| Formula | Symmetry | System | Functional | Remark | Result |
|---|---|---|---|---|---|
| decomposition of HCN* to CH* and N* on the Sc/Si-terminated (010) surface of ScSi indexed with c < a < b | - | - | rev-vdW-DF2 | not checked against measurements | Δ_rE for separately adsorbed species -0.19 eV |
| Ti2CN | I41/amd | Sc migration by the vacancy mechanism, an ordered alloy, on Ti's site, paired with a vacancy of Ti | r²SCAN | - | scandium Bader net charge in the minimum-energy state 1.74 e; magnetic moment of Sc in the lowest-energy state 0 μ_B; defect relaxation volume in the ground state 1.9 Å³; d_min(Sc-N) in the lowest-energy configuration 2.17 Å; d_min(Sc-C) in the lowest-energy configuration 2.19 Å |